Calculated properties

Calculations on a C atom (in C2F3O2; bonded to 2 O and C) of reacted CF3COOH (split into C2F3O2 (on Al) and H (on O)) on amorphous Al2O3 with 7.2 OH per nm² (coverage 0.90 per nm²) with r²SCAN ΔSCF on r²SCAN+rVV10 geometries (remark: not checked against measurements; one small patch, and a learned potential made the glass; the surface is metastable, as it has a lower form; other products may be lower; less sure, as electrons probably drifted into a level that the hole pulls down) yield a C 1s XPS chemical shift referenced to the C atom bonded to C and 2 O in the free CF<sub>3</sub>COOH molecule of -1.79 eV and a final-state contribution to the C 1s core-level shift relative to C bonded to 2 O and C in gas-phase CF<sub>3</sub>COOH of -1.40 eV.
Calculations on an F atom (bonded to 3 Ru of the surface) of the adsorbed product of the step MoF6 → MoF5* + F* on bare Ru(0001) slab (surface concentration Γ = 0.99 nm⁻²) with PBEsol ΔSCF on r²SCAN+rVV10 geometries (remark: its lab check passed, but had no case like this; the product may have lower forms) yield a binding energy of the F 1s photoemission line (zero at the Fermi level, calibrated using one measured line) of 683.33 eV.
With HSE06 at r²SCAN's lattice, we obtain for the V<sub>Zn</sub>–Al<sub>Ga</sub> pair in monoclinic IGZO (#10) (Ga and Zn ordered in rows, charge -2, C1 symmetry, local vibrational mode: the only one found about its light atoms, mainly a stretch of O-Al) (remark: its lab check passed, but had no case like this) a harmonic vibrational wavenumber of 799 cm^-1.
With r²SCAN, we obtain for an O atom (bonded to 1 In and 3 Zn; 3.83 Å from the defect) at interstitial H (charge -1; as H on metal; nearest metals In at 1.8 Å, Zn at 1.8 Å, In at 3.0 Å, Zn at 3.1 Å and Zn at 3.2 Å) in amorphous 2:1:2 indium-gallium-zinc oxide (remark: not checked against measurements; a learned potential made the glass; usually not the lowest form at this charge; without the cell's charged background, about 0.2 eV higher per unit of positive charge; with the core hole its sign may differ) an O 1s binding energy shift in the initial-state approximation, relative to the O mean in the pristine film of -0.36 eV and an initial-state chemical shift of the O 1s XPS binding energy from the same atom's defect-free value of -0.08 eV.
With HSE, we obtain for oxygen vacancy (V_O) in amorphous indium gallium zinc oxide with In:Ga:Zn = 4:2:3 (site-averaged (4 sites), O site coordinated by 3 In + 1 Zn) (remark: a learned potential made the glass; not checked against measurements; the RPA puts such levels lower in energy; leaves out sites that trap nothing; some of its traps are shallow in r2SCAN, and may ionise in a larger cell) a (0/2+) level's depth below the conduction band minimum of -0.37 eV, a CTL (+2/0) depth from the CBM, including any downhill hop at each charge of -0.41 eV and an ε(+2/0) below the CBM, with both charge states at the same site of -0.04 eV.
With ωB97X-D3(BJ), we obtain for gaseous PtH(OH)Cl2(CO) an electric dipole moment of 3.24 D.
Calculations on the gas-phase reaction WF6(OMe2) → WF6 + Me2O with ωB97M(2)//PBE0-D3(BJ) (remark: this method missed its lab check; a ligand is only loosely held) yield a bond dissociation enthalpy at 298 K of 9.4 kJ mol⁻¹.
Calculations on the wet-etch step in which aqueous H<sub>3</sub>O⁺ breaks the Si-F bond of SiH<sub>2</sub>(SiH<sub>3</sub>)-F (a model cluster for silicon previously etched with a halogen) by acid hydrolysis (3 extra explicit H2O, [etchant] = 1 M, associative pathway) with ωB97M-V/SMD//B3LYP-D4 (remark: this method missed its lab check; probably too high, as the hydronium must stay beside the bond) yield a maximum Gibbs energy rise from the reactants or any minimum to a later transition state at 25 °C of 72.3 kJ mol⁻¹, a log10 of the pseudo-first-order Eyring rate constant per bond in s⁻¹ at 25 °C and 1 mol/L etchant of 0.1 and an Eyring log(k<sub>2</sub>/M⁻¹ s⁻¹) per bond at 25 °C and infinite dilution of 0.1.
Calculations on an O vacancy (charge +1; the missing O was bonded to 4 Zn; nearest metals Zn at 1.5 Å, Zn at 2.0 Å, Zn at 2.0 Å, Zn at 2.9 Å and Zn at 3.5 Å) in amorphous Ga-Zn mixed oxide with a molar Ga-to-Zn ratio of 1:5 with HSE06 on r²SCAN geometries (remark: not checked against measurements; a learned potential made the glass; this form is never the stable one in HSE06) yield a standard deviation of the full EPR spectrum due to In, Ga and H hyperfine splittings of 0.4 mT, an RMS field spread σ<sub>B</sub> of the whole In, Ga and H EPR hyperfine pattern about its center of gravity (largest single-nucleus contribution excluded) of 0.2 mT and a spin participation ratio (as a fraction of a cell of about 150 atoms) of 0.069.
With r²SCAN-D4//ωB97X-D3(BJ), we obtain for the gas-phase ion-pair formation e⁻ + As(iPr)Cl2 → AsCl2⁻ + iPr⁺ + e⁻ (remark: not checked against measurements; a ground state's spin is unsure) a thermodynamic threshold energy at 0 K of 8.06 eV.
With r²SCAN, we obtain for tetragonal BaRu<sub>2</sub>P<sub>2</sub> (#139) (relaxed using the r2SCAN functional) a ρ₀λ product along a (constant mean free path approximation) of 20.2 ×10⁻¹⁶ Ω m², a ρλ along the c axis at constant λ of 35.0 ×10⁻¹⁶ Ω m² and a product of bulk resistivity and electron mean free path ρ<sub>0λ</sub> (constant λ, conductivity averaged over directions) of 23.5 ×10⁻¹⁶ Ω m².
Calculations on Si–N bond scission in Si(NH<sub>2</sub>)<sub>3</sub>-N(CH<sub>3</sub>)<sub>2</sub>, a molecular model of SiCN, via acidic hydrolysis with H<sub>3</sub>O⁺ in water (3 extra explicit H2O, [etchant] = 1 M, associative pathway) with ωB97M-V/SMD//B3LYP-D4 (remark: this method missed its lab check; probably overstates the barrier, as another protonated group would leave first; ωB97M-V's Si-N barriers are far below those from measured etch rates) yield a gas-phase electronic contribution to the activation free energy at 25 °C of 62.0 kJ mol⁻¹, a continuum solvation contribution to the Gibbs energy of activation at 25 °C of -10.0 kJ mol⁻¹, a zero-point energy contribution to the Gibbs free energy of activation at 25 °C of -10.4 kJ mol⁻¹, a thermal enthalpy contribution to the Gibbs free energy of activation at 25 °C of 1.9 kJ mol⁻¹ and a ΔG‡ − ΔH‡ at 25 °C (entropic term, −TΔS‡) of -6.3 kJ mol⁻¹.
With ωB97M-V//r²SCAN+rVV10, we obtain for methylsilane adsorbed on a-Si<sub>3</sub>N<sub>4</sub> surface bearing 4.3 NH<sub>2</sub> groups and 4.3 NH groups per nm² (surface cell area 1.16 nm²) (remark: not checked against measurements; one patch of a glass that a learned potential made; the slab has a lower form) a non-dissociative adsorption energy (negative if bound) of -0.47 eV.
With r²SCAN+rVV10, we obtain for wurtzite AlN with Ca on 16.7% of the cation sites and Ti on 16.7% of the cation sites ((0001) film at -3% biaxial strain, one quasi-random Al32Ca8Ti8N48 cell) (remark: not checked against measurements) an a-axis length of 3.152 Å and a unit-cell parameter c of 5.236 Å.
Calculations on the reaction O-H* + RuCp2 → O-Ru(C5H5)* + CpH (RuCp2 = bis(cyclopentadienyl)ruthenium) at a full inhibitor layer of butylphosphonic acid (bound by BuPO3H2 + OH* → PC4H10O3* + H2O; 0.7 per nm²) on methylated amorphous SiO2 (a model of SiOCH), with 2.8 Si-CH3 and 1.4 OH per nm² (1.45 nm² cell, gas at 10 Pa) with transition-state theory on optB88-vdW//r²SCAN+rVV10 (remark: not checked against measurements; one patch of a glass that a learned potential made; the slab may have a lower form; with estimated vibrations) yield a log10 of the site-normalized net reaction rate in s⁻¹ at 150 °C, with competing channels neglected of -21.9, a log10 of the site-normalized net reaction rate in s⁻¹ at 250 °C, with competing channels neglected of -16.8 and a log10 of the site-normalized net reaction rate in s⁻¹ at 350 °C, with competing channels neglected of -13.4.
Calculations on an In atom (bonded to 6 O; 3.59 Å from the defect) at interstitial H (charge -1; as H on metal; nearest metals In at 1.9 Å, In at 2.2 Å, In at 2.5 Å, In at 3.4 Å and In at 3.6 Å) in amorphous 10:1:1 indium-gallium-zinc oxide with LAK on r²SCAN geometries (remark: such values missed their lab check, which had only other elements; a learned potential made the glass; usually not the lowest form at this charge; includes a lasting rearrangement of the glass; the sign means little, as η is near 1) yield a QCC C_Q for In-115 of -56 MHz.
Calculations on a surface Rh atom (bonded to H and 9 Rh, and to Si of the adsorbate; 0.1 Å above the adsorbate-free surface's top heavy atom; one of 2 alike) beside reacted SiH3 (split into SiH (on Rh) and 2 × H (on Rh)) on bare Rh(111) slab (surface concentration Γ = 1.01 nm⁻²) with r²SCAN+rVV10 (remark: other products may be lower) yield an internuclear distance of the rhodium-hydrogen bond of 1.79 Å, a shortest Rh-Rh bond distance of 2.68 Å, a max. Rh-Rh bond distance of 2.79 Å and a surface–adsorbate Rh–Si bond length of 2.28 Å.
With r²SCAN+rVV10, we obtain for interstitial H at the coincidence interface of C54 TiSi2(001) with two sheets of graphene (most stable interstitial site, one solute atom per 0.59 nm², matched at 1:4 surface cells, rotated by 0.1°, graphene strained by -2.8% and -3.4%, with a the shortest axis and c the longest) (remark: not checked against measurements; an idealized interface, with no sites tried inside the graphene) an E<sub>segr</sub> vs interstitial solute in bulk TiSi<sub>2</sub> (<0 = bound) of -0.75 eV.
With LAK on r²SCAN geometries, we obtain for an O atom (bonded to 3 In and 1 Zn; 3.21 Å from the defect) at interstitial H (charge +1; as a hydroxyl; nearest metals Zn at 2.4 Å, In at 2.5 Å, In at 2.7 Å, Ga at 3.0 Å and In at 3.0 Å) in amorphous 3:1:2 indium-gallium-zinc oxide (remark: such values missed their lab check; a learned potential made the glass) a ¹⁷O quadrupolar coupling constant C_Q of 2.72 MHz.
With one-shot HSE06 on r²SCAN+rVV10 orbitals and geometries, we obtain for a cubic HfO<sub>2</sub> (111) slab model (space group P-43m, 5 cation layers, no substrate) (H<sub>2</sub>O adsorbed on both faces, 2 per 44 Å² on each) (remark: the same calculation in r2SCAN+rVV10 missed its lab check; the film left that phase as it relaxed, and what it became depends on the search; the bare film was held to its symmetry) an adsorption energy per H<sub>2</sub>O relative to the bare film (negative if favorable) of -1.469 eV.
Calculations on H randomly substituted for C in hexagonal tungsten carbide (#187) (12% of C sites, equivalent to 5.9 per 100 total lattice sites) with LDA on PBEsol geometries yield a g(E<sub>F</sub>), electronic density of states per atom at the Fermi level of 0.27 states/(eV atom).
Calculations on a-InGaZnO (In:Ga:Zn = 1:1:2) with one O atom replaced by Cl (originally fourfold-coordinated O site, 1.98 Å to Zn, 2.11 Å to In, 2.13 Å to Zn, 2.21 Å to In) with HSE (remark: a learned potential made the glass; not checked against measurements; one site in one model) yield a reaction energy for filling the oxygen vacancy with ½Cl<sub>2</sub> (charge state 0 → +1, Fermi level at the CBM, negative if favorable) of -1.61 eV and a reaction energy for filling the oxygen vacancy with ½Cl<sub>2</sub> (charge state +2 → +1, Fermi level at the CBM, negative if favorable) of -2.38 eV.
Calculations on the reaction Al(C2H5)2(EtCp)* → Al(C2H5)(EtCp)* + C2H5* on Al/Co-terminated CoAl(110) with harmonic transition-state theory on r²SCAN+rVV10//rev-vdW-DF2 (remark: the same calculation in rev-vdW-DF2 missed its lab check on barriers; the program warned about an electronic state; the slab's lower magnetic state isn't used) yield a log₁₀(k_−1/s⁻¹), reverse step, per site with θ = 1 for each reacting adsorbate, T = 300 °C of 6.9.
With PBEsol ΔSCF on HSE06 geometries, we obtain for a Si atom (bonded to 1 H at 1.57 Å and 3 Si at 2.39 to 2.44 Å; bonded to the added H; 1.5 Å into the Si from the interface) at interstitial H (charge -1; 0.7 Å into the Si from the interface) in a stack of Si<sub>4</sub>O<sub>5</sub>N<sub>2</sub>/Si(001) (remark: atoms' shifts narrowly missed their lab check; one small model of the interface; the frozen core made Si's shifts 12% too large in test molecules) a Si 2p binding energy shift with respect to the same atom without the defect of -0.43 eV, a Si 2p chemical shift due to initial-state effects, relative to the same atom in the defect-free system of -0.54 eV and a final-state term of ΔE<sub>B</sub>(Si 2p) relative to the same atom in the defect-free model of 0.11 eV.
Calculations on the V<sub>N</sub>–V<sub>B</sub> pair in cubic boron nitride (charge +1, spin 1/2, about Cs symmetry, nucleus: B with 4 N at 1.52 to 1.58 Å, 1.52 Å from the atom with the most spin, mean of 2 alike) with r²SCAN on HSE06 geometries yield a boron-11 quadrupole coupling constant (QCC) of -0.67 MHz and a Voronoi spin population of the atom of -0.006 electrons.
Calculations on rock-salt MgO with 1 Be for Mg in 16 formula units ((001) film clamped to the lattice of TiN, space group Cm, pseudocubic axes a ≤ b) with PBEsol on r²SCAN+rVV10 geometries (remark: not checked against measurements) yield an average a-axis dynamical effective charge of oxygen of -1.98 e, an average Born effective charge of O along the b axis of -1.98 e and a mean Z*<sub>cc</sub>(O) of -1.96 e.
With ωB97M-V//PBE0-D3(BJ), we obtain for the gas-phase reaction GaF3(NMe3) → GaF3 + NMe3 (remark: this method missed its lab check) a bond dissociation enthalpy at 298 K of 181.4 kJ mol⁻¹, a reaction free energy at 298 K and 1 bar of 133 kJ mol⁻¹, a reaction free energy at 500 K and 1 bar of 99 kJ mol⁻¹ and a reaction free energy at 700 K and 1 bar of 65 kJ mol⁻¹.
Calculations on an S atom (bonded to 3 Ir of the surface) of reacted COS (split into CO (on Ir) and S (on Ir)) on Ir(111)-(2×2) with 0.25 ML of O in fcc sites (surface concentration Γ = 0.98 nm⁻²) with r²SCAN+rVV10 (remark: other products may be lower) yield a length of the shortest bond from sulfur to surface iridium of 2.28 Å, a longest S–Ir(surf) bond length of 2.30 Å and a height relative to the topmost heavy atom of the surface before adsorption of 0.6 Å.
Calculations on polar orthorhombic (Pca21) Hf<sub>0.5</sub>Zr<sub>0.5</sub>O<sub>2</sub> with Sc on 6.25% of the cation sites and compensating vacancies on 1.56% of the O sites (Hf<sub>15</sub>Zr<sub>15</sub>Sc<sub>2</sub>O<sub>63</sub> SQS (one configuration), (111) film strained biaxially by -2%, collective polarization reversal, anions crossing the cation planes, Pbcm-mediated) with HSE06 on r²SCAN+rVV10 geometries (remark: not checked against measurements) yield an energy barrier for polarization reversal of 164.6 meV per formula unit.
With LDA on PBEsol geometries, we obtain for Pt randomly substituted for Si in orthorhombic platinum silicide (#62) (12% of Si sites, equivalent to 6.0 per 100 total lattice sites) (remark: the perfect host distorts too; a cell changed shape, which a film might not allow) a g(E<sub>F</sub>), electronic density of states per atom at the Fermi level of 0.29 states/(eV atom).
With DD-PBE0 on HSE06 geometries, we obtain for the H<sub>i</sub>–C<sub>N</sub> pair in sinoite (disilicon dinitride oxide) (charge -1, spin 1/2, about C1 symmetry, nucleus: Si with 1 O at 1.63 Å, 2 N at 1.73 to 1.75 Å and 1 C at 1.77 Å, 2.65 Å from the atom with the most spin) (remark: this charge is never the stable one; the isotropic part lacks core polarization) an isotropic part of the ²⁹Si hyperfine tensor of 11.0 MHz and a b(²⁹Si) (A∥ = a + 2b) of -2.59 MHz.
Calculations on the gas-phase dissociation HfCl(OMe)2 → HfCl(OMe) + OCH3 with B2GP-PLYP-D3(BJ)//ωB97X-D3(BJ) (remark: not checked against measurements; the spin-orbit correction may lower a closed shell slightly too much) yield a bond strength (BDE, 0 K) of 5.09 eV.